First-principles data

Compound & Symmetry & Case & Theory & Result \\
\hline
Cs5RbCl6(10-10) surface & P-3m1 & slab thickness = 4.2 Å & HSE06@PBE & ionization potential 5.92 eV \\
ordered Mg0.5Cd0.5Te & R3m & - & PBE0@PBE & calculated electronic band gap 2.62 eV \\